First-principles data

crystal  space group  case  functional  remark  result
monoclinic HfO2  P21/c  Nb on Hf's site, charge -1, spin 1, about C1 symmetry, nucleus: Nb with 7 O at 2.11 to 2.28 Å, part of the defect and with the most spin  HSE06 hybrid DFT  transition-metal guests' couplings missed their lab check; much of the isotropic part may be the PAW potential's error; the PAW potential put a test molecule's isotropic part far off; the orbital term is left out, and may be large  smallest-magnitude principal value of the ⁹³Nb hyperfine tensor -205 MHz; intermediate-magnitude principal value of the ⁹³Nb hyperfine tensor -259 MHz; largest-magnitude principal value of the ⁹³Nb hyperfine tensor -306 MHz; core spin-polarization correction to the Fermi-contact hyperfine parameter a_iso of ⁹³Nb -43.8 MHz
Be–Si pair (neutral atoms, isolated)  -  most stable electronic state found, plus sign indicates excess positive charge on the Si side  scalar-relativistic r²SCAN  -  dipole moment μ at an interatomic distance of 0.05 Å -0.45 D; dipole moment μ at an interatomic distance of 0.07 Å -0.79 D; dipole moment μ at an interatomic distance of 0.1 Å -1.20 D; dipole moment μ at an interatomic distance of 0.125 Å -1.42 D; dipole moment μ at an interatomic distance of 0.15 Å -1.52 D; dipole moment μ at an interatomic distance of 0.2 Å -1.37 D
gas-phase dissociative ionization e⁻ + FeCp(SiH3)(CO) → FeCp(SiH3) + CO⁺ + 2 e⁻  -  -  ωB97M-V//ωB97X-D3(BJ)  not checked against measurements  thermochemical reaction threshold ΔE(0 K) 15.04 eV
methylated silica glass (SiCOH) with three Si atoms for every two methyl groups (simulation cell Si27C18O45H54)  -  one triplet O2 molecule, single-cell bottleneck, center-to-nearest-atom distance 1.87 Å in the pristine glass, closest approach 2.54 Å between O and H, evaluated at the transition state  r²SCAN+rVV10  the glass is a bond-switching model; the search can miss sites where the gas takes an electron or reacts; what the saddle joins is unconfirmed  maximum guest harmonic frequency in the frozen-host approximation 1630 cm⁻¹; guest harm. vib. freq. (2nd highest, glass fixed) 110 cm⁻¹; 3rd highest harmonic vibrational wavenumber of the guest in the rigid glass 80 cm⁻¹; harmonic wavenumber ν̃ of the 4th highest guest mode in a rigid glass matrix 70 cm⁻¹; harmonic wavenumber ν̃ of the 5th highest guest mode in a rigid glass matrix 60 cm⁻¹